First-principles data

We ran r²SCAN on In2Ga2AlSb5 [I-4m2] and found that its a-axis length is 4.455 Å and its c is 31.64 Å.